Simulation summary

| Formula | Space group | Case | Theory | Result |
|---|---|---|---|---|
| Sr₂Fe₂OSe₂F₂ | I4/mmm | at 600 K | r2SCAN | κ-weighted median phonon group velocity for transport along the most conductive direction 1.8 km/s; median relaxation time of heat-carrying phonons along the highest-κ direction 2.0 ps |
| tetradymite-type Sb₂Te₂Se | - | at 300 K | r²SCAN+rVV10 | median vg (heat carriers, lowest-κ direction) 0.88 km/s; median relaxation time of heat-carrying phonons along the lowest-κ direction 67 ps |
| BaYCuCoO₅ | P4mm | at 600 K | r²SCAN+U | median vg (heat carriers, lowest-κ direction) 2.0 km/s; median relaxation time of heat-carrying phonons along the lowest-κ direction 6.7 ps |
| matlockite-type GdOCl | - | at 300 K | r2SCAN | median vg (heat carriers, lowest-κ direction) 1.2 km/s; median relaxation time of heat-carrying phonons along the lowest-κ direction 7.6 ps |
| MnAs₂O₆ | P-31m | at 600 K | r²SCAN+U | κ-weighted median phonon group velocity for transport along the most conductive direction 2.9 km/s; median relaxation time of heat-carrying phonons along the highest-κ direction 3.7 ps |
| brannerite-type MgV₂O₆ | - | at 600 K | r²SCAN+rVV10 | median vg (heat carriers, lowest-κ direction) 1.9 km/s; median relaxation time of heat-carrying phonons along the lowest-κ direction 1.2 ps |
| KPaAs2 | R-3m | at 600 K | r²SCAN+rVV10 | κ-weighted median phonon group velocity for transport along the most conductive direction 1.5 km/s; median relaxation time of heat-carrying phonons along the highest-κ direction 9.7 ps |
| TaSe₃ | P2₁/m | at 600 K | r²SCAN+rVV10 | median vg (heat carriers, lowest-κ direction) 1.1 km/s; median relaxation time of heat-carrying phonons along the lowest-κ direction 39 ps |